compound  system  functional  smallest WBI between Hf and a bonded Cl atom  largest Hf–Cl Wiberg bond order  smallest Wiberg bond order among the Hf–OH2 bonds  largest Hf–water Wiberg bond order
dication [HfCl2(H2O)5]²⁺ in water  distorted pentagonal bipyramidal, singlet  ωB97M-V/SMD//B3LYP-D4 with no outer waters  0.81  0.91  0.36  0.45